{"compound": "BiSbS3", "system": "sheet", "method": "LDA", "remark": "doubtful: it includes the strain energy of another functional's geometry", "formation energy [eV per atom]": -0.34}
{"compound": "TmMnAl9", "space_group": "P63/mmc", "method": "PBE", "formation energy [eV per atom]": -0.14}
{"compound": "Al10ReTa", "space_group": "P312", "method": "PBEsol", "formation energy [eV per atom]": -0.21}
{"compound": "PbSi3C2Ge2", "space_group": "P3m1", "method": "PET-OMat-S (machine-learned potential)", "formation energy [eV per atom]": 0.60}
{"compound": "V2Re2S7Se", "space_group": "Pm", "method": "revPBE", "remark": "doubtful: it includes the strain energy of another functional's geometry", "formation energy [eV per atom]": -0.47}
{"compound": "TlCrO3", "space_group": "Pnma", "method": "PBE+U", "formation energy [eV per atom]": -1.69}
{"compound": "LaAgCu", "space_group": "P-6m2", "method": "PET-OMat-S (machine-learned potential)", "formation energy [eV per atom]": -0.24}
{"compound": "tantalum pentoxide", "space_group": "I4/mmm", "method": "r2SCAN", "formation energy [eV per atom]": -2.91, "experiment": "Ta2O5 (phase not stated): formation enthalpy = -486 kcal/mol (298 K)"}
{"compound": "Ge2SSe", "space_group": "R-3m", "method": "rev-vdW-DF2", "formation energy [eV per atom]": -0.29}
{"compound": "Ti5Ta3Si8", "space_group": "Pmm2", "method": "PBE", "formation energy [eV per atom]": -0.42}
{"compound": "NaMgSb", "space_group": "P4/nmm", "method": "PET-OMat-S (machine-learned potential)", "formation energy [eV per atom]": -0.50}
{"compound": "AuLiSe2", "space_group": "C2/c", "method": "PBE", "formation energy [eV per atom]": -0.42}